Bi4ZnO9 (space group No. 13), neutral missing O atom (V_{O}); r2SCAN; ΔM_tot per vacancy: 0.00 μB
YMg2Pt (010) surface (space group No. 63); r2SCAN; E_surf: 0.98 J/m2